Calculated properties

| Crystal | Space group | System | Theory | Remark | Result | experimental value |
|---|---|---|---|---|---|---|
| Ag3 S4 Ti1 Tl1 | P-43m | - | hybrid DFT (HSE06) | - | compression modulus 34 GPa | - |
| Br1 I6 Rb1 | R-3m | - | DFT-PBEsol | - | electron effective mass 0.22 m_0 | - |
| hexagonal tricobalt nitride | - | +1.6% equibiaxial strain in (10-10) | SevenNet-l3i5 (machine-learned potential) | - | V/N 10.0 Å^3/atom | - |
| Au2 Ba1 Br2 S2 Sr1 | P4mm | - | PET-MAD-S 1.6 (machine-learned potential) | - | ΔHf -1.37 eV/atom | - |
| Br3 Cl4 Cs4 I1 Sr2 | Amm2 | - | hybrid DFT (HSE06) | - | theoretical electronic band gap 5.28 eV | - |
| Ca2OsBiO6 | R-3 | -3% biaxial strain in the (0001) plane, other dimensions held | hybrid DFT (HSE06) | - | strong-absorption edge at α = 10 × 10⁴ cm⁻¹ 2.397 eV; reflectivity R(λ = 589 nm) 21.23 %; refractive index at a wavelength of 589 nm 2.661; absorption index k at 589 nm 0.330; refractive index at a wavelength of 193 nm 2.046; absorption index k at 193 nm 0.671 | - |
| Dy1 Fe1 In3 Y9 | P6_3/mmc | - | DFT-PBE | - | a-axis lattice constant 9.727 Å; length of lattice vector c 9.704 Å | - |
| Bi2 Cu1 Li1 O2 S2 | P-4m2 | - | r²SCAN+D3(BJ) | - | theoretical electronic band gap 1.03 eV | - |
| As1 Co1 La1 | I4_1md | - | DFT-PBEsol | - | compression modulus 113 GPa | - |
| antiperovskite tetramanganese nitride | Pm-3m | - | DFT-PBEsol | - | net magnetic moment μ 0.31 μ_B/atom | saturation moment per atom = 0.234 μB (4.2 K, ferromagnetic component, neutron diffraction) |
| O2 S1 Se1 Te2 | Pm | -2% equibiaxial strain in (001) | HSE06+D3 | - | distance from sulfur to the furthest atom in its first coordination sphere 2.474 Å | - |
| PdCoFe4 | P4/mmm | - | SevenNet-l3i5 (machine-learned potential) | doubtful: it relaxed to a cell whose proportions differ from the given one's by over 8% | ΔHf -0.20 eV/atom | - |
| Au1 Hf8 Ru3 | P4/mmm | - | DFT (r2SCAN) | - | mass density 14.09 g/cc; avg. NN distance rNN 2.840 Å; a-axis lattice constant 3.237 Å; length of lattice vector c 21.69 Å; avg. NN distance at the Au site (8 neighbors) 2.977 Å | - |
| As2 Br2 Mo1 W1 | P3m1 | -2% equibiaxial strain in (0001) | r²SCAN+rVV10 | - | electron effective mass 0.44 m_0 | - |
| C4H5N3O2 | P1 | at 4 gigapascals | rVV10 | - | directionally averaged hole effective mass (harmonic mean) 1.238 m_0 | - |
| Cd1 Cl1 I1 | P2/m | - | r²SCAN+D3(BJ) | - | total-energy difference E − E(ordered C2/m) 4.365 meV/atom | - |
| silicon dioxide | I4_1/amd | - | DFT-PBEsol | - | relative total energy (P41212 phase taken as zero) 126.5 meV/atom | - |
| Al3 As4 Ga2 P1 | Imm2 | lattice parameters set to In2Al3PAs4 values | DFT-PBEsol | - | theoretical direct gap Eg,dir 0.774 eV | - |
| Sn3Ge2 | Imm2 | -1.5% uniaxial strain along [001], other dimensions held | DFT-PBEsol | - | electronic DOS in a window of about ±0.2 eV centered on the Fermi energy 0.087 states/eV per atom; E_strain 1.733 meV/atom; applied uniaxial stress (σ > 0 for tension) -1.102 GPa | - |
| Ag2 Cd1 S1 Si1 Te3 | P1 | P1-type order, 67% pairs of dissimilar atoms | PET-MAD-S 1.6 (machine-learned potential) | - | energy relative to the Cm ordering with 67% unlike pairs -3.352 meV/atom | - |
| Fe1 Ni2 Te4 | C2/m | -1% equibiaxial strain in (100) | DFT-PBEsol | - | V/N 19.0 Å^3/atom | - |
| Ca1 Fe1 Ge2 Ir1 | I-4m2 | - | DFT (r2SCAN) | doubtful | ΔHf -0.49 eV/atom | - |
| Mn2 N3 Sr1 | Cmcm | -0.75% equibiaxial strain in (010) | DFT (r2SCAN) | - | distance from manganese to the furthest atom in its first coordination sphere 1.890 Å; relative change in the (010) interplanar spacing 0.593 % | - |
| TaVO4 | Pmc21 | - | HSEsol | - | highest spin moment of any atom 1.624 Bohr magnetons | - |